Calculated properties

- MgSn5 (C2/m): DFT-r2SCAN number of 5s electrons per tin atom in filled states 1.7, normalized first moment of the occupied Sn 5s projected density of states about EF -6.60 eV, number of 5p electrons per tin atom in filled states 2.5, normalized first moment of the occupied Sn 5p projected density of states about EF -3.28 eV
- La12ScSn3 (P4/mmm): DFT-r2SCAN (remark: metallic, and in good metals electrons carry most of the heat) K/G 1.70, longitudinal speed of sound 3.21 km/s, shear sound velocity 1.84 km/s, average acoustic velocity 2.05 km/s, T_Debye 191 K, κL,min 0.38 W/m·K
- monoclinic gallium(III) sulfide (Cc): DFT-r2SCAN hole effective mass at 8 degrees from the direction perpendicular to the ab plane 0.53 m0, hole effective mass along [010] 4.6 m0, mh at 8° to [100] 6.7 m0
- TbWC2 (Pnma): DFT-r2SCAN shear modulus G 121 GPa, Young's modulus (Y) 306 GPa, Poisson ratio (ν) 0.27, mass density 11.6 g/cm³, hydrostatic bulk modulus 217 GPa, universal anisotropic index 0.12
- Sr2YCu3O7 (Pmmm): DFT-r2SCAN mean Bader charge on strontium atoms 1.62 e, mean Bader charge on yttrium atoms 2.23 e, mean Bader charge on copper atoms 1.12 e, mean Bader charge on oxygen atoms -1.26 e
- RuPS (P21/c): DFT-r2SCAN conduction-band effective mass 18° off the bc-plane normal 0.70 m0, effective electron mass at 18° to the c direction 2.0 m0, electron effective mass along b 2.9 m0
- Y2CrCoSi2C (Cm): DFT-r2SCAN average volume per atom 15.8 Å3/atom
- BiScO3 (Pcca): DFT-r2SCAN VB1–VB2 splitting 0.00 eV
- Sc3HfZr2 (Pmmn): DFT-r2SCAN DOS(EF) (with SOC) 1.24 per eV per atom, cohesive energy including spin-orbit coupling 4.81 eV/atom
- ScZrSb2 (R-3m): r2SCAN+rVV10 real relative permittivity (n² − k²) at 633 nm 6.9, imaginary relative permittivity (2nk) at 633 nm 15
- NpI2Cl5 (P-1): r2SCAN+rVV10 electron density-of-states effective mass 2.0 m0, effective DOS Nc (T = 300 K) 7.1e+19 cm^-3, separation between the lowest conduction band and the next one of the same spin 1.34 eV, energy distance to the bottom of the conduction band of opposite spin 0.03 eV, hole effective mass mh* 26 m0, mdh* 8.8 m0
- Cu3CoSe4 (P-43m): DFT-HSE06 calculated band gap Eg 0.00 eV
- KTcCl5 (P-1): r2SCAN+rVV10 electron band mass 1.30 m0
- PdCu6Ge2 (Immm): DFT-r2SCAN interband ε2 at 3 eV 10, interband ε2 at 5 eV 7.3
- Fe6Al5 (C2/m): DFT-r2SCAN avg. Bader vol. (Fe) 16.2 Å^3, avg. Bader vol. (Al) 9.3 Å^3
- CaAuSb (P6_3mc): DFT-r2SCAN mean Bader charge on calcium atoms 1.46 e, mean Bader charge on gold atoms -0.94 e, mean Bader charge on antimony atoms -0.52 e